Calculated properties

According to r2SCAN, Ta4Nb3Re (No. 123) has an ε1 at 633 nm of -1.5 and an Im(ε) at 633 nm of 18.
At the r2SCAN+U level, Ni2TiO4 (Fd-3m) shows a me* (DOS) of 2.4 mₑ, an effective conduction band density of states (300 K) of 9.5e+19 per cm³, a CB1–CB2 separation within the CBM spin channel of 0.00 eV, an absolute energy difference between the majority- and minority-spin conduction band edges of 0.66 eV, a hole effective mass mp* of 1.8 mₑ and a hole DOS mass mdh of 2.2 mₑ.